crystal  space group  system  functional  remark  defect formation enthalpy ΔHf [eV]
ordered Mg₂Sn₁.₅Ge₁.₅O₈  P3m1, #156  neutral V_Mg (site 1 of 4), vs. pure elements, 26 atoms/cell  r2SCAN  -  9.7
InLaSr  P6₃/mmc, #194  neutral La_In, vs. pure elements, 36 atoms/cell  r²SCAN+rVV10  -  3.0
In₆NP₃As₂  Cm, #8  neutral V_In (site 1 of 6), vs. pure elements, 36 atoms/cell  HSE06  doubtful: it includes the strain energy of another functional's geometry  3.0
SnAu₃Ag  C2/c, #15  neutral V_Sn, vs. pure elements, 30 atoms/cell  PBEsol  -  1.1
PtPd5Ag4  P4/mmm  neutral Pt-on-Ag antisite (site 2 of 2), 40-atom cell, from the pure elements  r2SCAN  -  0.1
Pt₂Sc₂Ba  I4/mmm, #139  neutral Sc_Pt, vs. pure elements, 25 atoms/cell  SG4  doubtful: it includes the strain energy of another functional's geometry  3.4
Ti5Sn3O  P63/mcm  neutral O interstitial, 36-atom cell, from the pure elements  LDA  doubtful: it includes the strain energy of another functional's geometry  -3.2
SrAu2Ga2  P4/nmm  neutral C interstitial, 30-atom cell, from the pure elements  PET-OMat-S (machine-learned potential)  -  2.5
Al₂SrTe₄  Cccm, #66  neutral V_Te (site 2 of 2), vs. pure elements, 28 atoms/cell  PBEsol  -  2.5
TaNb3P4  P1  neutral Nb vacancy (site 3 of 4), 32-atom cell, from the pure elements  PBEsol  -  4.9
Hg₂Cd₄S₅Te  C222, #21  neutral Fᵢ, vs. pure elements, 24 atoms/cell  optB88-vdW  doubtful: it includes the strain energy of another functional's geometry  -1.9
Zn₂Pd₉Ta  P4/mmm, #123  neutral V_Pd (site 1 of 4), vs. pure elements, 48 atoms/cell  HSE06  doubtful: it includes the strain energy of another functional's geometry  1.9